Computed values

Crystal, Symmetry, Case, Theory, Remark, Cross-section at the first peak of the N K edge by the Bethe-Salpeter equation [Mb]
NOF, "P212121, no. 19", element: N, the Bethe-Salpeter equation for an X-ray absorption spectrum (on r2SCAN's bands), -, 8.36
Zn(N3)2, P21/c, -, the Bethe-Salpeter equation for an X-ray absorption spectrum (on r2SCAN's bands), at one of N's 6 sites, 3.57
AsN9, "P21/c, no. 14", "element: N, site: N2", the Bethe-Salpeter equation for an X-ray absorption spectrum (on r2SCAN's bands), at one of N's 9 sites, 2.38
HfMgN2, "I41/amd, no. 141", -, the Bethe-Salpeter equation for an X-ray absorption spectrum (on r2SCAN's bands), -, 1.22
baddeleyite-type TaON, -, -, the Bethe-Salpeter equation for an X-ray absorption spectrum (on r2SCAN's bands), -, 1.34
CuC2NH5I, P-1, -, the Bethe-Salpeter equation for an X-ray absorption spectrum (on r2SCAN's bands), -, 1.63
Sr5Ti2N6, C2/c, -, the Bethe-Salpeter equation for an X-ray absorption spectrum (on r2SCAN's bands), at one of N's 3 sites, 1.97
ZnCN2, R-3m, -, the Bethe-Salpeter equation for an X-ray absorption spectrum (on r2SCAN's bands), -, 2.38